First-principles data

Crystal, Space group, Method, Remark, "Energy of mixing ΔE_mix (reference states: Na3CuO2 and Na3AgO2, both in space group R-3c) [meV/atom]"
AgCuNa6O4, "R-3, rhombohedral", MACE-MPA-0 (machine-learned potential), doubtful: the cell and its end members may not have kept one structure, 2.246